Computed values

L10 GaMn (P4/mmm, no. 123), biaxially strained by +1.5% in the (001) plane by LAK -> D(E) averaged from about 0.2 eV below to about 0.2 eV above E$_F$ 0.593 states/eV per atom, mean carrier speed at the Fermi energy 5.082 10⁵ m/s, near-E$_F$ spin polarization -22.96 %, maximum site-projected spin moment 3.238 Bohr magnetons